[r2SCAN] Ca4Mg2As2BiSb in Cm, +1% uniaxial strain along [001]: longest Bi–X distance (X = first-shell neighbor) = 3.306 Å